Simulation summary

NaCl-type barium selenide by PBE -> density 4.869 g/cm³, mean distance to the nearest neighbour 3.329 Å, lattice constant a 6.657 Å, mean distance from the Se site to its 6 nearest neighbours 3.329 Å; vs lab value: density = 5.02 g/cm³ (B1), a = 6.633 Å (cubic)
LiAgCl2 [P4/mmm] by PBEsol -> density 4.045 g/cm³, mean distance to the nearest neighbour 2.670 Å, lattice constant a 3.777 Å, lattice constant c 5.345 Å, mean distance from the Li site to its 6 nearest neighbours 2.671 Å
Co3Fe [P-6m2, no. 187] by PBE -> density 8.725 g/cm³, mean distance to the nearest neighbour 2.475 Å, lattice constant a 2.496 Å, lattice constant c 8.206 Å, mean distance from the Fe site to its 12 nearest neighbours 2.521 Å
CdZnSeTe [P3m1, no. 156] by PBEsol -> density 5.682 g/cm³, mean distance to the nearest neighbour 2.588 Å, lattice constant a 4.264 Å, lattice constant c 7.133 Å, mean distance from the Zn site to its 4 nearest neighbours 2.571 Å
K4Cd2CS2 [P4/mmm, no. 123] by PBE -> density 3.037 g/cm³, mean distance to the nearest neighbour 2.888 Å, lattice constant a 4.983 Å, lattice constant c 10.07 Å, mean distance from the K site to its 5 nearest neighbours 3.144 Å
hcp Nb [P63/mmc] by PBEsol -> density 8.573 g/cm³, mean distance to the nearest neighbour 2.833 Å, lattice constant a 2.833 Å, lattice constant c 5.177 Å, mean distance from the Nb site to its 12 nearest neighbours 2.948 Å; vs lab value: Nb (bc cubic, Im-3m): density = 8.57 g/cm³ (293 K)
AuIn [Pm-3m, no. 221] by PBE -> density 12.00 g/cm³, mean distance to the nearest neighbour 3.037 Å, lattice constant a 3.507 Å, mean distance from the Au site to its 8 nearest neighbours 3.037 Å
HfZrSnSe6 [P3m1] by PBE -> density 6.227 g/cm³, mean distance to the nearest neighbour 2.768 Å, lattice constant a 4.719 Å, lattice constant c 11.92 Å, mean distance from the Se site to its first shell of neighbours 3.149 Å
Pb2SnTiO6 [P4mm, no. 99] by PBEsol -> density 8.626 g/cm³, mean distance to the nearest neighbour 2.079 Å, lattice constant a 3.992 Å, lattice constant c 8.176 Å, mean distance from the Sn site to its 5 nearest neighbours 2.023 Å
TaFe3 [Fm-3m, no. 225] by PBE -> density 11.30 g/cm³, mean distance to the nearest neighbour 2.552 Å, lattice constant a 5.894 Å, mean distance from the Fe site to its 8 nearest neighbours 2.552 Å
CsYHf2O6 [P4/mmm] by PBE -> density 7.928 g/cm³, mean distance to the nearest neighbour 2.215 Å, lattice constant a 4.135 Å, lattice constant c 8.265 Å, mean distance from the Cs site to its 12 nearest neighbours 3.106 Å
rock-salt zirconium mononitride by r2SCAN -> density 7.239 g/cm³, mean distance to the nearest neighbour 2.294 Å, lattice constant a 4.588 Å, mean distance from the Zr site to its 6 nearest neighbours 2.294 Å; vs lab value: density = 7.09 g/cm³ (cubic, 298 K), a = 4.577 Å (fcc)
Sb3AlN3As [P3m1, no. 156] by PBEsol -> density 5.980 g/cm³, mean distance to the nearest neighbour 2.215 Å, lattice constant a 3.185 Å, lattice constant c 16.09 Å, mean distance from the Sb site to its first shell of neighbours 2.312 Å
HfZrS4 [P-4m2] by LDA -> density 5.664 g/cm³, mean distance to the nearest neighbour 2.510 Å, lattice constant a 4.320 Å, lattice constant c 6.253 Å, mean distance from the S site to its first shell of neighbours 2.866 Å
AsTaO4 [Pmn21, no. 31] by PBEsol -> density 6.968 g/cm³, mean distance to the nearest neighbour 1.909 Å, lattice constant a 3.113 Å, lattice constant b 10.72 Å, lattice constant c 4.569 Å, mean distance from the As site to its 5 nearest neighbours 2.080 Å
B2 CoTi [Pm-3m, no. 221] by PBE -> density 6.706 g/cm³, mean distance to the nearest neighbour 2.580 Å, lattice constant a 2.979 Å, mean distance from the Ti site to its 8 nearest neighbours 2.580 Å; vs lab value: a = 2.995 Å (CsCl type)